Simulation summary

distrontium diborate(001) slab in P2₁/c, no. 14 / r2SCAN / surface formation energy 0.51 J/m²